Computed values

We ran HSE06 on Hf on Al's site next to Si on Al's site in wurtzite AlN (space group P63mc) (in its lowest form at each charge) (remark: not checked against measurements) and found that its Ω_rel for q = +1 with EF at the valence-band maximum is 5.4 Å³, its V_rel (q = +1, EF = CBM) is 12.4 Å³, its dΔE_f/dε for (001) in-plane biaxial strain (positive in tension), q = +1, εF = 0 at the VBM is -89 meV/%, its strain derivative of the defect formation energy for uniaxial stress along [100] (tensile strain positive), charge state +1, EF at the VBM, minimum over defect orientations is -68 meV/% and its formation energy change per unit tensile strain under [100] uniaxial stress, highest value over orientations, q = +1, EF at the valence band maximum is -6 meV/%. When Si on Hf's site next to W on Hf's site in monoclinic HfO2 (space group P21/c) (in its lowest form at each charge) is calculated with r²SCAN (remark: not checked against measurements), the Ω_rel for q = +1 with EF at the valence-band maximum is -4.7 Å³ and the V_rel (q = +1, EF = CBM) is -3.8 Å³. We ran HSE06 on an interstitial P atom in zincblende BAs (at the lowest point of the migration energy curve) (remark: a rival form or path lies close; not checked against measurements) and found that its Ω_rel for q = +1 with EF at the valence-band maximum is 26.5 Å³ and its V_rel (q = +1, EF = CBM) is 25.4 Å³. When a B–S defect pair (B_Ge–S_Ge) in Ge (energetically preferred configuration in each charge state) is calculated with DD-r2SCAN, the defect relaxation volume for q = 0 is -17.9 Å³, the lowest (most negative or least positive) strain derivative of the formation energy among defect orientations, (001) biaxial tension, q = 0 is 78 meV/%, the (dE_f/dε_∥)_max over orientations, (001) biaxial strain, tension positive, q = 0 is 122 meV/%, the lowest slope of formation energy vs. tensile strain among defect orientations, uniaxial stress along [110], charge 0 is -7 meV/% and the highest slope of formation energy vs. tensile strain among defect orientations, uniaxial stress along [110], charge 0 is 84 meV/%. When a vacancy of Se next to a vacancy of Se in zinc-blende ZnSe (space group F-43m) (in its lowest form at each charge) is calculated with DD-r2SCAN (remark: not checked against measurements), the Ω_rel for q = +2 with EF at the valence-band maximum is 7.0 Å³, the V_rel (q = +2, EF = CBM) is 29.4 Å³, the min. slope of formation energy vs. (001) biaxial tensile strain across orientational variants of the defect, q = +2, EF = VBM is -67 meV/%, the biaxial strain coefficient of the defect formation energy ((001) plane, tensile positive), highest value over all orientations, charge state +2, Fermi energy at the valence-band edge is 20 meV/%, the strain derivative of the defect formation energy for uniaxial stress along [110] (tensile strain positive), charge state +2, EF at the VBM, minimum over defect orientations is -37 meV/% and the formation energy change per unit tensile strain under [110] uniaxial stress, highest value over orientations, q = +2, EF at the valence band maximum is 48 meV/%. We ran DD-r2SCAN on a B–N defect pair (B_Si–N_O) in α-quartz SiO2 (energetically preferred configuration in each charge state) (remark: the spin is unsure; not checked against measurements) and found that its defect relaxation volume for q = 0 is -6.8 Å³. We ran r²SCAN on a Li–Ti defect pair (Li_Mg–Ti_Mg) in magnesium oxide (MgO) (energetically preferred configuration in each charge state) (remark: not checked against measurements) and found that its Ω_rel for q = -1 with EF at the valence-band maximum is 3.7 Å³ and its V_rel (q = -1, EF = CBM) is -6.1 Å³. When a Ti–vacancy defect pair (Ti_Zr–V_O) in monoclinic ZrO2 (energetically preferred configuration in each charge state) is calculated with r²SCAN (remark: not checked against measurements), the defect relaxation volume for q = 0 is -4.0 Å³. When a Ge–Si defect pair (Ge_Y–Si_Y) in cubic Y2O3 (space group Ia-3) (energetically preferred configuration in each charge state) is calculated with HSE06 (remark: not checked against measurements), the Ω_rel for q = -2 with EF at the valence-band maximum is 5.2 Å³, the V_rel (q = -2, EF = CBM) is -4.0 Å³, the min. slope of formation energy vs. (001) biaxial tensile strain across orientational variants of the defect, q = -2, EF = VBM is -63 meV/%, the biaxial strain coefficient of the defect formation energy ((001) plane, tensile positive), highest value over all orientations, charge state -2, Fermi energy at the valence-band edge is -43 meV/%, the strain derivative of the defect formation energy for uniaxial stress along [110] (tensile strain positive), charge state -2, EF at the VBM, minimum over defect orientations is -104 meV/% and the formation energy change per unit tensile strain under [110] uniaxial stress, highest value over orientations, q = -2, EF at the valence band maximum is 53 meV/%. When a C–Ti defect pair (C_Si–Ti_Si) in 4H-SiC (space group P6_3mc) (energetically preferred configuration in each charge state) is calculated with r²SCAN (remark: not checked against measurements), the defect relaxation volume for q = 0 is -4.7 Å³, the slope of the defect formation energy versus biaxial strain in the (001) plane (tensile positive) for charge state 0 is 73 meV/%, the lowest slope of formation energy vs. tensile strain among defect orientations, uniaxial stress along [100], charge 0 is 0 meV/% and the highest slope of formation energy vs. tensile strain among defect orientations, uniaxial stress along [100], charge 0 is 46 meV/%. When Zn on Ga's site next to Zn on Ga's site in β-Ga2O3 (space group C2/m) (in its lowest form at each charge) is calculated with r²SCAN (remark: the pair may not be bound; not checked against measurements), the Ω_rel for q = -2 with EF at the valence-band maximum is 6.1 Å³, the V_rel (q = -2, EF = CBM) is -8.3 Å³, the dΔE_f/dε for (001) in-plane biaxial strain (positive in tension), q = -2, εF = 0 at the VBM is -91 meV/% and the strain derivative of the defect formation energy under uniaxial tension along [100], charge state -2, Fermi level at the VBM is -26 meV/%. When a C–S defect pair (C_Si–S_Si) in Si (energetically preferred configuration in each charge state) is calculated with DD-r2SCAN, the defect relaxation volume for q = 0 is -18.6 Å³, the slope of the defect formation energy versus biaxial strain in the (001) plane (tensile positive) for charge state 0 is 145 meV/%, the lowest slope of formation energy vs. tensile strain among defect orientations, uniaxial stress along [110], charge 0 is -12 meV/% and the highest slope of formation energy vs. tensile strain among defect orientations, uniaxial stress along [110], charge 0 is 148 meV/%. We ran DD-r2SCAN on a Mg–Sc defect pair (Mg_Hf–Sc_Hf) in hafnium zirconium oxide (HfZrO4) (space group Pc) (ordered alloy, ground-state structure in each charge state) (remark: the pair may not be bound; not checked against measurements) and found that its Ω_rel for q = -3 with EF at the valence-band maximum is 4.5 Å³, its V_rel (q = -3, EF = CBM) is -2.0 Å³, its dΔE_f/dε for (001) in-plane biaxial strain (positive in tension), q = -3, εF = 0 at the VBM is -43 meV/% and its strain derivative of the defect formation energy under uniaxial tension along [100], charge state -3, Fermi level at the VBM is 49 meV/%. When a Mn–F defect pair (Mn_Ga–F_i) in gallium nitride (GaN) (energetically preferred configuration in each charge state) is calculated with HSE06 (remark: not checked against measurements), the defect relaxation volume for q = 0 is 6.9 Å³, the slope of the defect formation energy versus biaxial strain in the (001) plane (tensile positive) for charge state 0 is -83 meV/%, the lowest slope of formation energy vs. tensile strain among defect orientations, uniaxial stress along [100], charge 0 is -38 meV/% and the highest slope of formation energy vs. tensile strain among defect orientations, uniaxial stress along [100], charge 0 is -10 meV/%. We ran r²SCAN on an interstitial Zr atom in theta-Al2O3 (at the lowest point of the migration energy curve) (remark: a rival form or path lies close; not checked against measurements) and found that its Ω_rel for q = +2 with EF at the valence-band maximum is 25.0 Å³ and its V_rel (q = +2, EF = CBM) is 39.4 Å³. We ran RPBE on Ar trapped at a vacancy in Co (space group Fm-3m) (ferromagnetic, Ar next to 12 Co) (remark: rough, from a coarse k-mesh) and found that its defect relaxation volume is 11.9 Å³. When an Al–W defect pair (Al_In–W_In) in bixbyite In2O3 (energetically preferred configuration in each charge state) is calculated with HSE06 (remark: an unsure charge correction; not checked against measurements), the Ω_rel for q = +3 with EF at the valence-band maximum is -10.1 Å³ and the V_rel (q = +3, EF = CBM) is 7.7 Å³. We ran r²SCAN on B_i diffusion in orthorhombic molybdenum carbide (Mo2C) (space group Pbcn) (2D migration within the (010) plane, highest saddle point, B with 1 C neighbours, host C relaxed off-site) (remark: rough, from a coarse k-mesh) and found that its defect relaxation volume is 9.6 Å³. We ran DD-r2SCAN on a S-on-As substitution in gallium arsenide (GaAs) (energetically preferred configuration in each charge state) and found that its Ω_rel for q = +1 with EF at the valence-band maximum is -1.9 Å³, its V_rel (q = +1, EF = CBM) is 16.4 Å³, its dΔE_f/dε for (001) in-plane biaxial strain (positive in tension), q = +1, εF = 0 at the VBM is 10 meV/% and its strain derivative of the defect formation energy under uniaxial tension along [110], charge state +1, Fermi level at the VBM is 5 meV/%. We ran r²SCAN on an Au-on-Ga substitution in CuAu-type InGaAs2 (ordered alloy, ground-state structure in each charge state) (remark: not checked against measurements) and found that its Ω_rel for q = -1 with EF at the valence-band maximum is 3.8 Å³, its V_rel (q = -1, EF = CBM) is -11.6 Å³, its dΔE_f/dε for (001) in-plane biaxial strain (positive in tension), q = -1, εF = 0 at the VBM is -51 meV/% and its strain derivative of the defect formation energy, dE_f/dε, for uniaxial tensile stress along [100] (tetragonal cell axes), q = -1, EF at the VBM is -25 meV/%. We ran r²SCAN on a Mg–P defect pair (Mg_Si–P_Si) in β-Si3N4 (space group P6_3/m) (energetically preferred configuration in each charge state) (remark: not checked against measurements) and found that its Ω_rel for q = +1 with EF at the valence-band maximum is 6.5 Å³ and its V_rel (q = +1, EF = CBM) is 8.8 Å³. When a Pt-on-Ta substitution in rocksalt TaC is calculated with RPBE (remark: not checked against measurements), the defect relaxation volume is 1.3 Å³, the biaxial strain coefficient of the formation energy, (001) plane, tensile strain positive is -42 meV/% and the slope of defect formation energy vs. axial tensile strain, uniaxial stress in the [100] direction is -18 meV/%. When an interstitial vanadium atom in tetragonal rutile SnO2 (at the lowest point of the migration energy curve) is calculated with PBEsol (remark: not checked against measurements), the Ω_rel for q = +3 with EF at the valence-band maximum is 11.8 Å³ and the V_rel (q = +3, EF = CBM) is 37.6 Å³. When Ru on Sc's site at the coherent twin boundary on (111) in Al3Sc (space group Pm-3m) (a mirror twin) is calculated with r2SCAN (VASP), the V_rel (far from the fault) is -7.9 Å³. When a Co-on-Hf substitution in zircon-type HfSiO4 (energetically preferred configuration in each charge state) is calculated with HSE06 (remark: not checked against measurements), the Ω_rel for q = -2 with EF at the valence-band maximum is 3.3 Å³ and the V_rel (q = -2, EF = CBM) is -4.6 Å³. We ran r²SCAN on an added P atom in RhSi (space group Pnma) (having taken the site of one Si, which it pushed off) (remark: may depend on the cell's size; probably only metastable against splitting into two defects) and found that its defect relaxation volume (192-site supercell) is 14.9 Å³, its separation between the defect atom and its nearest Rh neighbour is 2.32 angstrom and its net atomic charge of the P defect atom from Bader analysis is -0.13 e. We ran r²SCAN on Ni vacancy diffusion in trigonal Ni-Al compound Ni2Al3 (space group P-3m1) (self-diffusion) and found that its relaxation volume in the lowest-energy state is -1.9 Å³ and its V_rel (saddle point) is 1.6 Å³. We ran HSE06 on Sn on C's site next to interstitial H in C (space group Fd-3m) (in its lowest form at each charge) (remark: the pair may not be bound) and found that its defect relaxation volume for q = 0 is 21.1 Å³, its lowest (most negative or least positive) strain derivative of the formation energy among defect orientations, (001) biaxial tension, q = 0 is -1162 meV/%, its (dE_f/dε_∥)_max over orientations, (001) biaxial strain, tension positive, q = 0 is -948 meV/%, its lowest slope of formation energy vs. tensile strain among defect orientations, uniaxial stress along [110], charge 0 is -681 meV/% and its highest slope of formation energy vs. tensile strain among defect orientations, uniaxial stress along [110], charge 0 is -469 meV/%. When C on Si's site near Si on Ti's site in Ti5Si3 (space group P63/mcm) (replacing one 4d Ti atom) is calculated with r²SCAN (remark: probably only metastable against splitting into two defects), the defect relaxation volume (192-site supercell) is -13.4 Å³ and the separation between the defect atom and its nearest Ti neighbour is 2.13 angstrom. We ran r²SCAN on Ar migration by the interstitial mechanism in HfN (space group Fm-3m) (at rest Ar takes a site of N and pushes that atom out, at the highest saddle for diffusion in three dimensions, Ar next to 4 N and 6 Hf, host N displaced off the lattice sites) (remark: rough, from a coarse k-mesh) and found that its defect relaxation volume is 23.6 Å³. When interstitial Au in ZrSiO4 (space group I41/amd) (in the lowest form on its migration path) is calculated with PBEsol (remark: not checked against measurements), the Ω_rel for q = +1 with EF at the valence-band maximum is 13.5 Å³ and the V_rel (q = +1, EF = CBM) is 17.7 Å³. When Cl_i diffusion in cubic titanium carbide (TiC) (space group Fm-3m) (at the rate-limiting saddle point for three-dimensional migration, Cl adjacent to 4 Ti and 2 C, host C shifted off the lattice sites, while at equilibrium Cl replaces one C and pushes it out) is calculated with r²SCAN (remark: rough, from a coarse k-mesh), the defect relaxation volume is 29.4 Å³.